{"compound": "(100) silicon with a 2×1 dimer reconstruction and every dimer atom singly H-terminated", "system": "etch step (*Si)2(*SiH)Si(NH2) + H2O(g) → (*Si)2Si(NH2)(OH) + *SiH2 (H2O breaking the Si-Si dimer bond), supercell cross-section 1.18 nm²", "method": "HSE06-D3(BJ)//r²SCAN+rVV10", "remark": "r2SCAN+rVV10 missed its lab check on barriers", "activation barrier relative to the adsorbed reactants [eV]": 1.34, "E(TS) − E(separated reactants) [eV]": 1.02, "E_a,rev [eV]": 1.91}